DFT results

| crystal | space group | case | functional | remark | result | expt. |
|---|---|---|---|---|---|---|
| cadmium(II) sulfide | P6_3/mmc, no. 194 | (11-20) facet, 11.5 Å slab | HSE06@PBE | - | calculated band gap 2.26 eV | bulk CdS (P63mc): band gap 2.42 eV (bulk) |
| 3R-MoSSe | R3m | - | PBE+D3(BJ) | - | a-axis lattice constant 3.216 angstrom; c-axis length 18.43 angstrom; ρ_calc 6.246 g/cc; average nearest-neighbour interatomic distance 2.444 angstrom; average interlayer spacing 6.145 angstrom | - |
| HfPtSe2Te2 | P3m1, no. 156 | bismuth on the tellurium site (BiTe) (next to 3 Pt), sublattice concentration 1/8 | rVV10 | - | substitution energy 0.47 eV | - |
| ordered Sc0.5Al0.5N | - | thin film exposing the (11-20) face, around 9 Å thick, {110} surface in the parent cubic setting, substitutional Ga on the outermost Al sites | r2SCAN | - | E_vac − E_CBM 2.78 eV | - |
| disilicon carbide | Imm2, no. 44 | (100) facet, 6.5 Å slab | PBE | - | E_vac − E_CBM 4.84 eV | - |
| rutile (titanium(IV) oxide) | - | (110) facet, 6.5 Å slab | PBEsol | - | specific surface energy 0.45 J m⁻² | TiO2 (rutile, P42/mnm): mean surface energy 2.2 J/m² (anhydrous surface) |
| InAl5P6 | P3m1 | C substituting for P (site 3 of 6), 4.17% C | PBEsol | doubtful: the moment doesn't fit the electron count, so bands are partly filled on this k-mesh | total magnetization of the cell 0.555 μ_B; largest atomic spin magnetic moment 0.047 μ_B | - |
| InAl2P3 | P3m1 | - | PBEsol | - | bulk modulus 79 GPa | - |
| IrCuAl2 | - | thin film exposing the (110) face, ~8 Å thick, outermost Al replaced by Co | PBEsol | - | workfunction 5.03 eV | - |
| elemental lead | - | thin film exposing the (0001) face, ~12 Å thick, outermost Pb replaced by Li | PBEsol | doubtful | DOS near EF (about ±0.2 eV) 0.632 states/eV per atom | - |
| 1T-NbS2 | P-3m1 | under +1% of biaxial strain in the (0001) plane | PBE | - | DOS near EF (about ±0.4 eV) 0.513 states/eV per atom | - |
| Ga2AlPAs2 | P3m1, no. 156 | (11-20) facet, 6.0 Å slab | PBE0@PBE | - | calculated band gap 1.69 eV | - |
| BiSbSTe2 | R3m | - | MS2 | - | calculated band gap 0.55 eV | - |
| InAlSe3 | R3c, no. 161 | - | PW91 | doubtful: the gap is so narrow that the bands may be inverted | electron effective mass 0.05 mₑ | - |
| ZrTiW12 | Cmmm | - | PW91 | doubtful: it includes the strain energy of another functional's geometry | formation energy per atom 0.01 eV per atom | - |
| Zr3Fe4Sb2 | P31m | - | PBEsol | - | a-axis lattice constant 6.569 angstrom; c-axis length 3.937 angstrom | - |